Computed values

1. GaP, hydrogen–silicon defect pair (H<sub>i</sub>–Si<sub>Ga</sub>), charge 0, C3v symmetry, local vibrational mode: the 2nd highest of 4, a bend or wag of H across its bond to Si, 2-fold degenerate: DFT-r2SCAN harmonic wavenumber 960 cm⁻¹, vibrational wavenumber in the harmonic approximation using a cell with 64 sites and a single k point 980 cm⁻¹, harmonic frequency with the defect's H replaced by D 687 cm⁻¹
2. hydroxylated (0001) surface of α-Al<sub>2</sub>O<sub>3</sub> at a bridging OH coverage of 15.3 nm⁻², band of the Mo-O stretch of O bonded to two Al and Mo (mixed with the Al-O stretch of OH bonded to two Al; Al-O stretch of O bonded to two Al and Mo; one mode per cell) at the reacting site after the step O-H* + MoOCl4 → O-MoOCl3* + HCl, 1.4 nm² cell: r²SCAN+rVV10 (remark: such values missed their lab check in r2SCAN+rVV10; the product may have lower forms; less sure, as it couples to atoms that were held) harmonic wavenumber 746 cm⁻¹
3. HfZrO<sub>4</sub> [Pc], oxygen–oxygen defect pair (O<sub>i</sub>–O<sub>i</sub>), polar orthorhombic phase, Hf and Zr in alternate (001) planes, charge +2, at a 3-fold site of O, C1 symmetry, local vibrational mode: the 3rd highest of 3, mainly a stretch of O-O: RPBE at r²SCAN's lattice (remark: its lab check passed, but had no case like this; the structure may be metastable in r2SCAN) vibrational wavenumber in the harmonic approximation using a cell with 96 sites and a single k point 803 cm⁻¹
4. α-cristobalite SiO2(101) with 4.9 single silanols per nm², band of the symmetric C-H stretch of CH3 bonded to C (2 modes per cell) at the reacting site after the step O-HfCl3* + iPrOH → O-HfCl2(OiPr)* + HCl (earlier: HfCl4 binds at O-H and loses Cl as HCl), 1.6 nm² cell: DFT-PBEsol (remark: such values missed their lab check in r2SCAN+rVV10; another conformer than in r2SCAN+rVV10; the product may have lower forms) mean harmonic wavenumber weighted by IR intensity 2954 cm⁻¹